| formula | space group | case | theory | remark | result |
|---|---|---|---|---|---|
| am-InGaZnO4 | - | O atom (bonded to 3 In and 1 Zn; 3.44 Å from the defect) at an O vacancy holding one H (charge +1; as H on metal; the missing O was bonded to 1 In, 1 Ga and 1 Zn; nearest metals Ga at 2.0 Å, Zn at 2.0 Å, In at 2.5 Å, Zn at 3.2 Å and In at 3.4 Å) | HSE06 on r2SCAN geometries | such values missed their lab check; a learned potential made the glass | ¹⁷O quadrupole coupling C_Q (eQV_zz/h) 4.52 MHz |
| clean Si-Co-Si trilayer-terminated CoSi2(111) with adsorbed SF4 | - | non-dissociative adsorption, θ = 0.91 nm⁻² | r2SCAN+rVV10 | not checked against measurements; at best metastable, as a reacted form is lower in r2SCAN+rVV10 | ΔE_ads (negative means binding) -0.29 eV |
| B2 ScRh | Pm-3m, cubic | - | PBEsol + Boltzmann transport with electron-phonon scattering | the same calculation in r2SCAN missed its lab check on Hall coefficients for a constant mean free path | ordinary low-field Hall coefficient R_H at 295 K (negative for electrons) 1.75 ×10⁻¹⁰ m³/C; phonon-limited μ_H(295 K) 49 cm²/Vs |
| rutile (titanium dioxide) | - | Fe_Ti defect, charge +1, spin 3/2, about C2v symmetry, nucleus: O with 1 Fe at 1.85 Å and 2 Ti at 1.98 to 2.07 Å, 1.85 Å from the atom with the most spin, mean of 4 alike | PBEsol on HSE06 geometries | this charge is never the stable one; the ground state is unsure | isotropic hyperfine parameter a for ¹⁷O -2.69 MHz; ¹⁷O anisotropic hfi parameter (A∥ − a)/2 4.70 MHz; nuclear quadrupole coupling constant of ¹⁷O -4.42 MHz; integrated spin magnetization in the atom's Voronoi volume 0.107 electrons |